Computed values

At the r2SCAN meta-GGA level, the (310) face of cubic Ta3SiN4 (Pm-3m, cubic) (terminated by half a plane of Ta2N2, with TaSiN2 beneath) shows a mean tensile surface stress averaged over directions of 5.0 N/m.